According to PET-OMAD-S (machine-learned potential), Li4CuNBr2 (space group Immm) has an E_f of -0.99 eV/atom. According to r2SCAN+D3(BJ), filled β-Mn-type Mo3Pd2N has an E_f of -0.27 eV/atom. At the HSE06 level, V6Mo (space group R-3) (remark: doubtful: it includes the strain energy of another functional's geometry) shows an E_f of -0.04 eV/atom. According to r2SCAN, Pt2Co5Al7 (space group P2/m) has an E_f of -0.71 eV/atom. According to HSE06, Ge2SnClF7 (space group Cm) (remark: doubtful: it includes the strain energy of another functional's geometry) has an E_f of -2.10 eV/atom. According to r2SCAN, HfScAl3 (space group C2) has an E_f of -0.46 eV/atom. According to SevenNet-l3i5+D3(BJ) (machine-learned potential), Cs2NaLaBr4Cl2 (space group I4/mmm) has an E_f of -2.16 eV/atom. At the SevenNet-l3i5 (machine-learned potential) level, Co3GaIn3 (space group R-3m) shows an E_f of -0.01 eV/atom. At the r2SCAN level, BaGaAl (space group P4/nmm) shows an E_f of -0.47 eV/atom. According to PBEsol, ordered Sn0.5Ge2.5C (space group Pmm2) has an E_f of 0.45 eV/atom. At the optB88-vdW level, PtTeSeS3 (space group P-1) (remark: doubtful: it includes the strain energy of another functional's geometry) shows an E_f of -0.18 eV/atom. At the r2SCAN level, trititanium aluminide (space group I4/mmm) shows an E_f of -0.28 eV/atom. When Ti3Al (ε) is measured, the formation enthalpy is -110 kJ/mol, or -0.286 eV/atom. According to LDA, Cd2Ge2P3As (space group C2) (remark: doubtful: it includes the strain energy of another functional's geometry) has an E_f of -0.07 eV/atom. At the r2SCAN+D3(BJ) level, Bi2Sb4Se4Te5 (space group Cm) shows an E_f of -0.23 eV/atom. At the r2SCAN level, Zr12In2BiSb (space group Fm-3) shows an E_f of -0.34 eV/atom. According to mBEEF, Ga7P3As4 (space group R3m) (remark: doubtful: it includes the strain energy of another functional's geometry) has an E_f of -0.43 eV/atom. At the vdW-DF-C09 level, Ba2PI (space group R-3m) (remark: doubtful: it includes the strain energy of another functional's geometry) shows an E_f of -1.76 eV/atom. According to LDA, Ta2ZnBr2Cl4 (space group C2/m) (remark: doubtful: it includes the strain energy of another functional's geometry) has an E_f of -1.16 eV/atom. At the r2SCAN+SOC level, Y2PTe (space group R-3m) (remark: doubtful: it includes the strain energy of another functional's geometry) shows an E_f of -1.82 eV/atom. According to r2SCAN+SOC, ZrTiSe2Te2 (space group P2/m) (remark: doubtful: it includes the strain energy of another functional's geometry) has an E_f of -1.17 eV/atom. At the r2SCAN level, CuNiAl3 (space group Cmcm) shows an E_f of -0.30 eV/atom. According to SG4, Ba8Te2SeSI4 (space group Immm) (remark: doubtful: it includes the strain energy of another functional's geometry) has an E_f of -1.66 eV/atom. According to r2SCAN, YDS (space group P43212) has an E_f of -3.51 eV/atom. According to r2SCAN, VIr3 (space group P63/mmc) has an E_f of -0.55 eV/atom. According to PET-OMat-S+D3(BJ) (machine-learned potential), a sheet of Ag2TeI6 (space group P-31m) (1 layer) has an E_f of -0.37 eV/atom. At the r2SCAN level, Ba3Hf3As5P (space group Cm) shows an E_f of -1.29 eV/atom. At the HSE06 level, ScZrZn2 (space group P4/mmm) (remark: doubtful: it includes the strain energy of another functional's geometry) shows an E_f of -0.34 eV/atom. At the r2SCAN+SOC level, Sc4N2Te3 (space group Pnma) (remark: doubtful: it includes the strain energy of another functional's geometry) shows an E_f of -1.67 eV/atom. According to r2SCAN, V2W2BC3 (space group Cm) has an E_f of 0.05 eV/atom. According to PBEsol, Co2Ni8Zn (space group C2/m) has an E_f of -0.05 eV/atom. At the PET-OMat-S (machine-learned potential) level, FeCo8Ni3 (space group P-31m) shows an E_f of 0.01 eV/atom. At the PET-OMat-S (machine-learned potential) level, PbCdSnTe3 (space group Imm2) shows an E_f of -0.33 eV/atom.